DFT results

OH-terminated amorphous HfO₂ (6.7 OH nm⁻²), C atom (bonded to 3 H and F) of intact adsorbed CH3F, adsorbed at a surface density of 0.84 × 10¹⁴ per cm²; r²SCAN ΔSCF on r²SCAN+rVV10 geometries (remark: not checked against measurements; one small patch, and a learned potential made the glass; less sure, as electrons probably drifted into a level that the hole pulls down); C 1s BE shift from the gas-phase CH₃F value for C with bonds to 3 H and F: -1.13 eV; final-state part of the C 1s binding-energy shift vs. C bonded to 3 H and F in gas-phase CH₃F: -1.66 eV
amorphous InGaZnO4 (cooled at 270 K/ps), O atom (bonded to 1 In and 3 Zn; 3.99 Å from the defect) at an O vacancy with one H 3.5 Å away (charge -1; as H on metal; the missing O was bonded to 1 In and 3 Zn; the metals nearest to the vacant site are In at 1.6 Å, In at 1.8 Å, Zn at 2.0 Å, Zn at 3.6 Å and In at 3.9 Å); LAK on r²SCAN geometries (remark: such values missed their lab check; a learned potential made the glass; metals trap two of the electrons, and in HSE06 such forms are almost never as stable as charge +1; includes a lasting rearrangement of the glass); ¹⁷O quadrupolar coupling constant C_Q: 2.01 MHz
amorphous phase of In-Ga-Zn-O with 4:1:1 cation stoichiometry, O atom (bonded to 4 In; 2.90 Å from the defect) at interstitial H (charge -1; as a hydroxyl; nearest metals Ga at 2.5 Å, Ga at 2.5 Å, In at 2.6 Å, In at 2.7 Å and In at 2.8 Å); r2SCAN meta-GGA (remark: such values missed their lab check; a learned potential made the glass; the structure isn't a minimum in HSE06; metals trap two of the electrons, and in HSE06 such forms are almost never as stable as charge +1); ¹⁷O quadrupolar coupling constant C_Q: 1.59 MHz; asymmetry parameter of the nuclear quadrupole interaction: 0.88
monoclinic HfO2(010) between TiN(001) electrodes with 7.5 more O per nm², N atom (bonded to 4 Ti at 2.02 to 2.17 Å and 1 Al at 2.06 Å; bonded to the added Al; 0.3 Å into the electrode from the electrode's outer plane) at Al on Ti's site (in the electrode's outer plane) in a stack; LAK ΔSCF on r²SCAN geometries (remark: atoms' shifts narrowly missed their lab check; one small model of the interface); Fermi-level-referenced N 1s binding energy (calibrated with one measured line): 396.03 eV; N 1s core-level shift relative to the mean binding energy inside the defect-free electrode: -0.96 eV
first transition state for breaking the Ti-N bond of the cluster Ti(OH)₃-NH₂ (modelling the oxidised surface of titanium nitride) with HF in water, 3 further explicit waters, etchant at 1 mol/L, a path on which the metal first binds the new group; at this point: Ti-F forms; B3LYP-D4/C-PCM; imaginary frequency (absolute value): 97 cm-1; bond angle between the attacking and departing groups: 75 deg
Co_i in Si-rich a-SiN:H with 13 at.% H, ensemble mean over amorphous models, lowest-energy site in each; r²SCAN+rVV10 on r²SCAN geometries (remark: not checked against measurements; the glass is a bond-switching model; charge or spin leaves the guest in some cells; inside a band); E(2+/+) - E_VBM: -0.38 eV
pristine Ru(0001), C atom (in C14H18Ru; bonded to 3 C and Ru) of reacted Ru(EtCp)2 (rearranged), adsorbed at a surface density of 0.99 × 10¹⁴ per cm²; r²SCAN+rVV10 (remark: other products may be lower); length of the shortest carbon–carbon bond: 1.43 angstrom; C-C bond length (max): 1.50 angstrom; carbon–ruthenium bond length: 2.21 angstrom; height along the surface normal, measured from the adsorbate-free slab's topmost heavy atom: 4.4 angstrom
GaAs [F4̄3m, No. 216], As vacancy at the As-type core of a perfect 60-degree dislocation, Burgers vector 1/2⟨110⟩, line along ⟨110⟩, glide plane (111), core structure: glide set, with a 5/7 ring and a single period, one defect per 16.0 Å of line; HSE06 on r²SCAN geometries (remark: the same calculation in r2SCAN missed its lab check in Si; includes the potential of a charged line, which depends on the cell); binding energy to the dislocation (positive = attractive) for a mid-gap Fermi level, charge state -1 at the core and +1 in the bulk: 2.56 eV; segregation energy to the dislocation for charge state +1, sign chosen so that positive means attraction: 2.37 eV; segregation energy to the dislocation for charge state -1, sign chosen so that positive means attraction: 2.79 eV
isolated Ti adatom on Al(111) under 3% biaxial tensile strain; transition-state theory on RPBE with r²SCAN+rVV10's prefactor (remark: not checked against measurements; the prefactor is assumed, and may be tenfold off); exchange frequency per pathway with a surface atom at 25 °C: 8.5e+08 s⁻¹; exchange frequency per pathway with a surface atom at 100 °C: 4.5e+09 s⁻¹; exchange frequency per pathway with a surface atom at 250 °C: 3e+10 s⁻¹; exchange frequency per pathway with a surface atom at 400 °C: 8.6e+10 s⁻¹
zinc blende Al₀.₆₇Sc₀.₃₃N co-doped with 8.33% Zn and 8.33% Si on the cation sites, stress-free, Al₂₄Sc₁₆Si₄Zn₄N₄₈ SQS supercell, one configuration; GGA-PBEsol (remark: not checked against measurements); energy relative to the wurtzite phase: 69.3 meV per formula unit
ferroelectric o-phase (Pca21) Hf₀.₅Zr₀.₅O₂ (001) layer between two grounded Ti-terminated TiN (111) contacts, 8 cation planes thick, ordered alloy, rock-salt TiN strained to fit the film, abrupt single-domain model, polarization counted from cubic fluorite, with Nb in place of all the outermost cations and 1/2 O added for each outermost cation at its top interface, polarized toward the top interface; PBEsol with a finer k-mesh on r²SCAN+rVV10 geometries (remark: the same calculation in HSE06 missed its lab check); EC − EF at the interface that the polarisation points away from: 0.80 eV; electron injection barrier at the electrode to which the polarization points: 1.14 eV; hole barrier height for polarization directed away from the interface: 3.25 eV; hole Schottky barrier height with polarization pointing toward the interface: 2.91 eV
CH₃CH(CH₃)OH(ads) → CH₃C(CH₃)OH(ads) + H(ads) on Mo(110) at a CO precoverage of 10.7 nm⁻², 1.12 nm² of surface per periodic cell; rev-vdW-DF2 (remark: the barrier may be too high, as the path starts above the reactants' lowest state; the layer rearranges into a higher form than its reference, and a lower one may exist; the barrier may be too low, as DFT didn't follow the whole path); stretched C-H bond length in the TS geometry (bond breaking): 1.65 angstrom; magnitude of the imaginary frequency at the transition state in the rigid-slab approximation: 779 cm-1; net QTAIM charge on the adsorbate in the transition state: 0.36 e; ZPVE correction to the forward barrier height: -0.12 eV
the reactant complex of the gas-phase protolysis Ru(Me-amd)2(CO)2 + HN(CH3)2 → Ru(N(CH3)2)(Me-amd)(CO)2 + HMe-amd, singlet; HMe-amd: N,N'-dimethylacetamidine, Me-amd: N,N'-dimethylacetamidinate; PBE0-D3(BJ)//ωB97X-D3(BJ) (remark: not checked against measurements); ΔH_298 with respect to the isolated reactants: -41.3 kJ/mol
wurtzite ZnO [P63mc], Ru on Zn's site; HSE06 hybrid DFT; zero-phonon transition energy for hole capture by the q = +1 defect: 1.81 eV; Franck–Condon relaxation energy on hole trapping by the +1 charge state: 1.11 eV; average phonon energy ⟨ħω⟩ for hole trapping at a defect of charge +1: 65 meV; lower bound to the Huang-Rhys S factor for hole capture at a centre in charge state +1: 17.2; classical hole capture barrier from the configuration coordinate diagram (initial charge +1): 0.11 eV; emission peak energy for radiative hole capture in charge state +1: 0.70 eV
near-interface Ge vacancy in GeO₂/Ge(001), 3.5 Å into the Ge from interface 1, at a site bonded to 4 Ge; HISS (remark: one site in one model; one charge is only metastable; a nearby site is lower; a lower state of another sort isn't counted; not converged with the cell's size; the same calculation in HSE06 missed its lab check); E(+1/0) − EV, with EV of Ge: -0.09 eV; E(0/-1) − EV, with EV of Ge: -0.02 eV
an extra Mg atom in amorphous SiOCN with 11% H, charge +1, mean over cells' lowest sites; r2SCAN meta-GGA (remark: the glass is a bond-switching model; charge or spin leaves the guest in some cells); QTAIM charge of Mg: 1.54 e; spin moment of the whole cell (N↑ − N↓): 1 μ_B
3/4-ML Cl-covered GaN(0001) (ML = one Cl per top Ga), etch step *GaCl + *N + HF(g) + H2O(g) → *GaCl-F + *N-H + H2O(g), where F is shared with Ga and Ga (HF splitting its H-F bond over GaCl and N, with H2O as the proton's relay), four-coordinate nitrogen site, initial bond distances to gallium 1.93, 1.94, 1.95 and 1.98 Å, 1.05 nm² cell; HSE06-D3(BJ)//r²SCAN+rVV10 (remark: not checked against measurements; other bonds change too; the polar slab has an unscreened field); E_coads of both molecules before reaction (negative if bound): -1.24 eV
amorphous phase of In-Ga-Zn-O with 1:3:6 cation stoichiometry, O atom (bonded to 1 In, 1 Ga and 2 Zn; 3.19 Å from the defect) at an O vacancy (charge +2; the missing O was bonded to 3 In and 1 Zn; nearest metals Zn at 2.4 Å, In at 2.4 Å, In at 2.5 Å, In at 2.7 Å and In at 2.9 Å); LAK on r²SCAN geometries (remark: such values missed their lab check; a learned potential made the glass; includes a lasting rearrangement of the glass); ¹⁷O quadrupolar coupling constant C_Q: -1.35 MHz
the reaction HI* → H* + I* on Al/Cu-terminated θ-CuAl2(101); harmonic transition-state theory on rev-vdW-DF2 (remark: this method missed its lab check on barriers; the saddle is mainly another motion than the bond's breaking); log10(kf/s⁻¹) at 200 °C: 12.2; log10(kf/s⁻¹) at 300 °C: 12.3; log10(kf/s⁻¹) at 400 °C: 12.4; log10 of the reverse rate constant in s⁻¹ at 300 °C, per site at unit coverages: -1.3; log10 of the probability of reaction per surface impingement from the gas at 300 °C: -0.2
ZrSiO4 [I41/amd], interstitial Co; DD-RSH-CAM (remark: a lower state may be missing; less sure for a partly filled d or f shell; this method missed its lab check); E(3+/2+) - E_VBM: 1.44 eV; E_CBM - E(3+/2+): 6.56 eV; E(2+/+) - E_VBM: 5.23 eV; E_CBM - E(2+/+): 2.77 eV; E(+/2-) - E_VBM: 7.23 eV; E_CBM - E(+/2-): 0.76 eV
N₂ on Rh(111) at an initial Cp coverage of 1.9 nm⁻², 1.57 nm² of surface per periodic cell; rev-vdW-DF2; d(N_ads–Rh_surf), shortest: 1.91 angstrom; N-N bond length of the adsorbed species: 1.12 angstrom
product complex of the gas-phase ligand exchange Hf(N(CH3)2)3Cp + AlCl3 → Hf(N(CH3)2)2CpCl + Al(N(CH3)2)Cl2, spin-zero state; PW6B95-D3(BJ)//ωB97X-D3(BJ) (remark: not checked against measurements); ΔH_298 with respect to the isolated reactants: -254.6 kJ/mol
B on W's site in amorphous WSi2, mean over sites; RPBE on r²SCAN geometries (remark: not checked against measurements; a learned potential made the glass; sites were chosen for an easy hop of the host's atom); vacancy-mediated migration barrier into an adjacent W vacancy: 1.01 eV
a-In-Zn-O (cation ratio In:Zn = 1:2), In atom (with a share of the trapped electrons; neighbours O at 2.17, 2.20, 2.23, 2.24 and 2.24 Å; nearest metal Zn at 3.17 Å; 2.1 Å from the defect) at an O vacancy (charge 0; the missing O was bonded to 2 In and 2 Zn; nearest metals Zn at 1.7 Å, In at 2.1 Å, In at 2.1 Å, Zn at 2.7 Å and Zn at 3.3 Å); HSE06 on r²SCAN geometries (remark: such values missed their lab check, which had only other elements; a learned potential made the glass; it may ionize in a larger cell); ¹¹⁵In NQCC (C_Q): -146 MHz; asymmetry parameter of the nuclear quadrupole interaction: 0.55